Computed values

1. Mn substituting for Co at the Σ3 (112)[1-10] symmetric tilt grain boundary in fluorite CoSi2, 0.96 solute atoms per nm²: r²SCAN + Landauer transport (remark: this method missed its lab check on pure metals' clean boundaries; what a magnetic solute adds depends strongly on the functional; may not be converged) spin-up channel area-specific resistance 3.82 fΩ m², spin-down RA product 3.70 fΩ m²